First-principles data

* L10 FeNi, biaxially strained by +1% in the (001) plane, cell otherwise fixed: GGA-PBE mean nearest-neighbour (NN) spacing 2.534 Å, min. Ni–1NN distance 2.534 Å, maximum first-shell Ni–neighbour separation r$_{max}$ 2.540 Å
* hexagonal TaP (tantalum phosphide) (space group P$\bar{6}$m2), biaxially strained by +2.4% in the (0001) plane, cell otherwise fixed: GGA-PBE mean nearest-neighbour (NN) spacing 2.576 Å, min. P–1NN distance 2.576 Å, maximum first-shell P–neighbour separation r$_{max}$ 2.576 Å
* rhombohedral GaIn$_{4}$P$_{3}$As$_{2}$ (space group R3m), biaxially strained by +2.4% in the (0001) plane, cell otherwise fixed: GGA-PBEsol mean nearest-neighbour (NN) spacing 2.554 Å, min. As–1NN distance 2.470 Å, maximum first-shell As–neighbour separation r$_{max}$ 2.652 Å
* ZrTiO4 (space group Cmmm), +1.6% biaxial strain in the (100) plane, other dimensions held: GGA-PBE mean nearest-neighbour (NN) spacing 2.023 Å, min. Ti–1NN distance 1.987 Å, maximum first-shell Ti–neighbour separation r$_{max}$ 2.040 Å
* orthorhombic CdMgTe$_{2}$ (cadmium magnesium telluride) (space group Pmmm), with the lattice vectors of CdMnTe$_{2}$: GGA-PBEsol mean nearest-neighbour (NN) spacing 2.923 Å, average nearest-neighbor distance at the 6-coordinate Mg site 2.930 Å
* CaBe2Ge2-type Pt$_{2}$SrAs$_{2}$, +1.5% strain along the [100] axis, no transverse cell relaxation: GGA-PBE mean nearest-neighbour (NN) spacing 2.719 Å, min. As–1NN distance 2.540 Å, maximum first-shell As–neighbour separation r$_{max}$ 2.631 Å
* tetragonal YGaN$_{2}$ (yttrium gallium nitride) (space group P$\bar{4}$m2), with the lattice vectors of ScGaN$_{2}$: GGA-PBE mean nearest-neighbour (NN) spacing 2.002 Å, average nearest-neighbor distance at the 4-coordinate Y site 2.158 Å
* tetragonal MnTl$_{2}$GeTe$_{4}$ (space group I$\bar{4}$2m), biaxially strained by +2.4% in the (001) plane, cell otherwise fixed: GGA-PBEsol mean nearest-neighbour (NN) spacing 2.830 Å, min. Mn–1NN distance 2.707 Å, maximum first-shell Mn–neighbour separation r$_{max}$ 2.707 Å
* rhombohedral SnSi$_{7}$C$_{8}$ (space group R3m), [11$\bar{2}$0], [1$\bar{1}$00] shear strain component = +2.25%: GGA-PBEsol mean nearest-neighbour (NN) spacing 1.892 Å, min. Si–1NN distance 1.842 Å, maximum first-shell Si–neighbour separation r$_{max}$ 1.928 Å
* rhombohedral Mg$_{2}$Cd$_{3}$Te$_{5}$ (magnesium cadmium telluride) (space group R3m), +2% strain along the [0001] axis, no transverse cell relaxation: r2SCAN meta-GGA mean nearest-neighbour (NN) spacing 2.834 Å, min. Cd–1NN distance 2.849 Å, maximum first-shell Cd–neighbour separation r$_{max}$ 2.871 Å
* monoclinic ordered In0.5Ga0.25Al0.25As0.75P0.25 (space group Cm, #8), +2.4% biaxial strain in the (001) plane, other dimensions held: GGA-PBEsol mean nearest-neighbour (NN) spacing 2.489 Å, min. P–1NN distance 2.388 Å, maximum first-shell P–neighbour separation r$_{max}$ 2.589 Å
* trigonal Hf$_{2}$V intermetallic (space group P$\bar{3}$m1), biaxially strained by +2% in the (0001) plane, cell otherwise fixed: GGA-PBE mean nearest-neighbour (NN) spacing 2.822 Å, min. Hf–1NN distance 2.866 Å, maximum first-shell Hf–neighbour separation r$_{max}$ 3.218 Å
* orthorhombic W$_{2}$TeO$_{9}$ (space group Cmmm), [001], [010] shear strain component = +1.5%: GGA-PBE mean nearest-neighbour (NN) spacing 1.917 Å, min. W–1NN distance 1.915 Å, maximum first-shell W–neighbour separation r$_{max}$ 1.920 Å
* monoclinic HfWO$_{4}$ (hafnium tungsten oxide) (space group Pc), biaxially strained by +1% in the (001) plane, cell otherwise fixed: GGA-PBE mean nearest-neighbour (NN) spacing 2.071 Å, min. W–1NN distance 1.996 Å, maximum first-shell W–neighbour separation r$_{max}$ 2.190 Å
* tetragonal Ca$_{2}$BiNbO$_{6}$ (calcium bismuth niobium oxide) (space group I4/m), with the lattice vectors of Sr$_{2}$BiNbO$_{6}$: r2SCAN meta-GGA mean nearest-neighbour (NN) spacing 2.144 Å, average nearest-neighbor distance at the 8-coordinate Ca site 2.752 Å
* Bi2CuO4 (space group I4/mmm), on the lattice of Gd2CuO4: GGA-PBE mean nearest-neighbour (NN) spacing 2.162 Å, average nearest-neighbor distance at the 4-coordinate Bi site 2.317 Å